trigonal CdCoIO₆ [#149] by DFT-r2SCAN => E_f -0.89 eV per atom
YFeGe [I4/mmm] by DFT-r2SCAN => E_f -0.53 eV per atom
tetragonal CeAc₄N₅ [#79] by DFT-r2SCAN => E_f -1.36 eV per atom
CsLiReCl6 [P312] by r2SCAN+rVV10 => E_f -1.53 eV per atom